First-principles data

crystal, system, functional, remark, "adsorption energy, negative when adsorption is favourable [eV]"
SiMe2(NMe2)2 adsorbed on α-quartz SiO2(0001) with 9.7 geminal silanols per nm², 0.70 intact molecules per nm², ωB97M-V//r2SCAN+rVV10, the same calculation in r2SCAN+rVV10 missed its lab check, -0.68